Within DFT-r2SCAN, MnCrTi [Amm2, no. 38] is found to have a resistivity times mean free path along worst axis of 34.1 ×10⁻¹⁶ Ω m².
Within DFT-r2SCAN, Sn2Ir3Ti2 [R3m, no. 160] is found to have a resistivity times mean free path along worst axis of 42.5 ×10⁻¹⁶ Ω m² and a spin polarisation of current of 100 %.
Within DFT-r2SCAN, In2Sr3Ge [Cmcm, no. 63] is found to have a resistivity times mean free path along worst axis of 167 ×10⁻¹⁶ Ω m².
Zn2Au4CuGe [R-3m, no. 166] was studied in DFT-r2SCAN, where its resistivity times mean free path along worst axis equals 10.9 ×10⁻¹⁶ Ω m².
Within DFT-r2SCAN, ZnAg2Ca6 [Fmmm, no. 69] is found to have a resistivity times mean free path along worst axis of 16.5 ×10⁻¹⁶ Ω m².
In3Au2AgY2Sr [Amm2, no. 38] was studied in DFT-r2SCAN, where its resistivity times mean free path along worst axis equals 38.7 ×10⁻¹⁶ Ω m².
Within DFT-r2SCAN, GaRh5Sc2 [Pbam, no. 55] is found to have a resistivity times mean free path along worst axis of 18.1 ×10⁻¹⁶ Ω m².
Sn3PtSr [I4mm, no. 107] was studied in DFT-r2SCAN, where its resistivity times mean free path along worst axis equals 23.7 ×10⁻¹⁶ Ω m².
Within DFT-r2SCAN, CuGe [P6_3/mmc, no. 194] is found to have a resistivity times mean free path along worst axis of 8.74 ×10⁻¹⁶ Ω m².
ZnZr4C2 [Cmcm, no. 63] was studied in DFT-r2SCAN, where its resistivity times mean free path along worst axis equals 34.6 ×10⁻¹⁶ Ω m².
Within DFT-r2SCAN, Bi2Ag9Ca [R-3m, no. 166] is found to have a resistivity times mean free path along worst axis of 20.8 ×10⁻¹⁶ Ω m².
Within DFT-r2SCAN, Zn15Au2La2 [R-3m, no. 166] is found to have a resistivity times mean free path along worst axis of 22.1 ×10⁻¹⁶ Ω m².
BiSn2In6 [C2/c, no. 15] was studied in DFT-r2SCAN, where its resistivity times mean free path along worst axis equals 21.4 ×10⁻¹⁶ Ω m².
Within DFT-r2SCAN, CuPt3Ca2 [P6_3/mmc, no. 194] is found to have a resistivity times mean free path along worst axis of 21.6 ×10⁻¹⁶ Ω m².
Au5PdSc6 [Cmmm, no. 65] was studied in DFT-r2SCAN, where its resistivity times mean free path along worst axis equals 15.3 ×10⁻¹⁶ Ω m².
Within r2SCAN+rVV10, MgLa5Te8 [I-4, no. 82] is found to have a resistivity times mean free path along worst axis of 71.3 ×10⁻¹⁶ Ω m².
Within DFT-r2SCAN, Al2ZnIr3 [P4/mmm, no. 123] is found to have a resistivity times mean free path along worst axis of 20.2 ×10⁻¹⁶ Ω m².
Mg3RuPd2Ga3 [P-62m] was studied in DFT-r2SCAN, where its resistivity times mean free path along worst axis equals 18.6 ×10⁻¹⁶ Ω m².
Ti5C4N [R-3m, no. 166] was studied in DFT-r2SCAN, where its resistivity times mean free path along worst axis equals 21.5 ×10⁻¹⁶ Ω m².
Ni2BaGe2 [I4/mmm, no. 139] was studied in DFT-r2SCAN, where its resistivity times mean free path along worst axis equals 30.0 ×10⁻¹⁶ Ω m².
Within DFT-r2SCAN, Ir4Mg4La3 [Immm, no. 71] is found to have a resistivity times mean free path along worst axis of 31.3 ×10⁻¹⁶ Ω m².
Within DFT-r2SCAN, Ru4MnCr [Amm2, no. 38] is found to have a resistivity times mean free path along worst axis of 18.6 ×10⁻¹⁶ Ω m².
Within DFT-r2SCAN, Rh2MnCa2 [Immm, no. 71] is found to have a resistivity times mean free path along worst axis of 27.7 ×10⁻¹⁶ Ω m².
WCrB2 [Amm2] was studied in DFT-r2SCAN, where its resistivity times mean free path along worst axis equals 16.0 ×10⁻¹⁶ Ω m².
Within DFT-r2SCAN, FeAl3 [Cmcm] is found to have a resistivity times mean free path along worst axis of 73.0 ×10⁻¹⁶ Ω m².
Within DFT-r2SCAN, Pt12Mg3Sb [P4/mmm, no. 123] is found to have a resistivity times mean free path along worst axis of 20.2 ×10⁻¹⁶ Ω m².
Within DFT-r2SCAN, Pd8Al2Se [C2/m] is found to have a resistivity times mean free path along worst axis of 23.2 ×10⁻¹⁶ Ω m².
AlGaPdRh [P4mm, no. 99] was studied in DFT-r2SCAN, where its resistivity times mean free path along worst axis equals 13.7 ×10⁻¹⁶ Ω m².
ThMn4Al8 [I4/mmm] was studied in DFT-r2SCAN, where its resistivity times mean free path along worst axis equals 28.1 ×10⁻¹⁶ Ω m².
BiNiY [P6_3mc, no. 186] was studied in DFT-r2SCAN, where its resistivity times mean free path along worst axis equals 239 ×10⁻¹⁶ Ω m².
Within DFT-r2SCAN, Au2Ag3Ca3 [P-62m, no. 189] is found to have a resistivity times mean free path along worst axis of 21.8 ×10⁻¹⁶ Ω m².
AlFe [P2_1/m, no. 11] was studied in DFT-r2SCAN, where its resistivity times mean free path along worst axis equals 32.2 ×10⁻¹⁶ Ω m².